## CsKSb (R-3m)
r2SCAN+rVV10 results
magnetic moment: 0.00 μB per atom

## Mg2Zr6CN7 (Fm-3m, cubic)
r2SCAN results
magnetic moment: 0.00 μB per atom

## MgPdSn (Pnma, orthorhombic)
r2SCAN results
magnetic moment: 0.00 μB per atom

## CaMg2AsP (P3m1)
r2SCAN results
magnetic moment: 0.00 μB per atom

## NbMn (Pm-3m)
r2SCAN results
magnetic moment: 0.00 μB per atom

## Zr7NbW (R3, rhombohedral)
r2SCAN results
magnetic moment: 0.00 μB per atom

## LaTcO5 (Cc)
r2SCAN results
magnetic moment: 0.00 μB per atom

## BeSiN2 (P-4m2, tetragonal)
HSE06 results
magnetic moment: 0.00 μB per atom

## SbPS4 (C2, monoclinic)
r2SCAN+rVV10 results
magnetic moment: 0.00 μB per atom

## Ti2Nb3Co4CuGe5 (Pnma, orthorhombic)
r2SCAN results
magnetic moment: 0.00 μB per atom

## CaV4O9 (P4/n, tetragonal)
r2SCAN+U results
remark: the magnetic order is undecided
magnetic moment: 0.00 μB per atom

## LiZr2RhIrCuSn2 (P-4m2, tetragonal)
r2SCAN+rVV10 results
magnetic moment: 0.00 μB per atom

## Y2PaTc2 (C2/c, monoclinic)
PBEsol results
magnetic moment: 0.00 μB per atom

## Y2InH (P4/nmm, tetragonal)
r2SCAN results
remark: the magnetic order is undecided
magnetic moment: 0.07 μB per atom

## Cr2SiTe4 (Fd-3m)
r2SCAN results
magnetic moment: 0.96 μB per atom

## Y2Au6In (I4/mmm, tetragonal)
r2SCAN results
magnetic moment: 0.00 μB per atom